DFT results

formula & symmetry & case & method & remark & substitution energy [eV] \\
\hline
B2NP & P3m1 & Si substituting for P, 1 in 9 & optB88-vdW & doubtful: it includes the strain energy of another functional's geometry & 1.71 \\